Q: What does r²SCAN give for Si→Ir substitution (Si in place of Ir) at the Σ3 (111)[1-10] symmetric tilt GB in CsCl-structure IrAl (Γ = 1/0.62 atoms/nm²) (remark: not checked against measurements; the fracture surfaces are metastable)?
A: The solute-induced change in the work of separation per solute atom in the Rice-Wang model, solute staying where cleavage leaves it (negative = embrittling) is -1.81 eV, the ΔW_sep (solute at its as-cleaved surface site) is -0.47 J/m² and the FS segregation energy of the solute from a substitutional site in bulk IrAl, solute remaining at the site exposed by cleavage (negative = bound) is -4.26 eV.

Task: estimate the LAK on r2SCAN geometries result for an O atom (bonded to 1 In, 1 Ga and 2 Zn; 2.58 Å from the defect) at interstitial H (charge -1; as H on metal; nearest metals Zn at 1.6 Å, Zn at 1.9 Å, Zn at 2.8 Å, Zn at 3.0 Å and In at 3.1 Å) in amorphous In-Ga-Zn-O (In:Ga:Zn = 2:1:3) (remark: such values missed their lab check; a learned potential made the glass; the structure isn't a minimum in HSE06; usually not the lowest form at this charge).
Answer: ¹⁷O quadrupole coupling C_Q (eQV_zz/h) 2.36 MHz